GaAgMgBa (space group R3m, #160), P = 6 GPa
functional: r2SCAN
density of states within about 0.2 eV of the Fermi energy: 0.535 states/eV per atom
average Fermi velocity: 3.685 10⁵ m/s